chalcopyrite MgP<sub>2</sub>Sn, O dopant on a P site (O<sub>P</sub>), in the growth that favours it most | r2SCAN with HSE06 band edges | formation energy with Fermi level in mid gap: 2.70 eV
anatase (titanium(IV) oxide), Se dopant on an O site (Se<sub>O</sub>) | r2SCAN with HSE06 band edges (remark: further charges may be stable) | zero phonon line (hole capture at charge +2): 1.90 eV | relaxation energy (hole capture at charge +2): 1.10 eV | emission peak if radiative (hole capture at charge +2): 0.80 eV | emission width at 300 K (hole capture at charge +2): 0.63 eV
Ag<sub>2</sub>BaSSe<sub>3</sub>V(100) slab (space group P1), outermost layer Se, subsurface Ag and, on the other side, outermost layer Ba, subsurface S | r2SCAN+rVV10 | mean surface energy: 0.59 J/m² | mean tensile surface stress averaged over directions: 0.1 N/m
chalcopyrite BCuSe<sub>2</sub>, Br dopant on a Se site (Br<sub>Se</sub>), in the growth that favours it most | r2SCAN with HSE06 band edges | formation energy with Fermi level at valence band top (charge +1): 1.28 eV | formation energy with Fermi level at valence band top (charge 0): 2.48 eV | formation energy with Fermi level at valence band top (charge -1): 4.29 eV